Calculated properties

With PET-OMat-S (machine-learned potential), we obtain for VCa2O3 in Immm, orthorhombic ([010] axis strained uniaxially by +0.8%) a Γ-point frequency of the computational cell's topmost phonon branch of 471.9 cm⁻¹, an E(ε) − E(0) of 0.509 meV/atom and a uniaxial stress (+ tensile, − compressive) of 1.587 GPa.
Calculations on RuTaN in P4/nmm, tetragonal with PET-OMat-S (machine-learned potential) yield a Γ-point frequency of the computational cell's topmost phonon branch of 602.3 cm⁻¹.